## reaction SiH3N(CH3)2* → N(CH3)2* + SiH3* on Si-terminated C54-TiSi2(111) precovered with 3.9 (Cp) per nm², slab area 1.82 × 10⁻¹⁴ cm² per cell
harmonic transition-state theory on r2SCAN+rVV10//rev-vdW-DF2 results
remark: the same calculation in rev-vdW-DF2 missed its lab check on clean surfaces' barriers; it may split as it lands; the layer has a lower arrangement that the search missed; the surface itself rearranges; the layer rearranges into a higher form than its reference, and a lower one may exist; getting through the layer probably has a higher barrier; may be too fast, as any rise to the separated fragments isn't counted
log10 of the forward rate constant in s⁻¹ (200 °C): -1.5
log10 of the forward rate constant in s⁻¹ (300 °C): 0.4
log10 of the forward rate constant in s⁻¹ (400 °C): 1.8